Task: estimate the rev-vdW-DF2 result for the CH2CCN* → CH2CC* + N* step on a θ-CuAl2(101) slab with mixed Al/Cu termination.
Answer: dTS(C-N), breaking bond 1.78 Å, modulus of the imaginary harmonic frequency of the transition structure on a rigid slab 177 cm^-1, net charge on the adsorbate at the saddle point (Bader partitioning) -3.80 e and ZPVE correction to the forward barrier height -0.08 eV

Task: estimate the rev-vdW-DF2 result for CH2N* dissociation to CH2* + N* on the CoSi2(110) surface exposing both Co and Si.
Answer: dTS(C-N), breaking bond 2.16 Å, modulus of the imaginary harmonic frequency of the transition structure on a rigid slab 320 cm^-1, net charge on the adsorbate at the saddle point (Bader partitioning) -2.06 e and ZPVE correction to the forward barrier height -0.08 eV

Task: estimate the rev-vdW-DF2 result for the step CHNH2* → NH2* + CH* on the (001) surface of η2-CuAl (b < c < a) with Al/Cu termination.
Answer: dTS(C-N), breaking bond 2.47 Å, modulus of the imaginary harmonic frequency of the transition structure on a rigid slab 269 cm^-1, net charge on the adsorbate at the saddle point (Bader partitioning) -1.89 e and ZPVE correction to the forward barrier height -0.15 eV